Computed values

Compound	Symmetry	Functional	Result
tetragonal CuGa2Pd9	P4/mmm	r2SCAN	average Bader charge of Pd -0.19 e; average Bader charge of Cu 0.31 e; average Bader charge of Ga 0.70 e
trigonal F6PtRbTl	P312	r2SCAN	Vzz(F) 21.0 ×10²¹ V/m²; η of the EFG at F 0.08
orthorhombic CuLi3O2	Ibam	HSE06	calculated Eg (direct) 3.14 eV; calculated band-gap energy (incl. SOC) 3.13 eV
cubic TbSb (terbium monoantimonide)	Fm-3m	r2SCAN+rVV10	elastic constant C11 167 GPa; elastic constant C12 17.0 GPa; elastic constant C44 27.9 GPa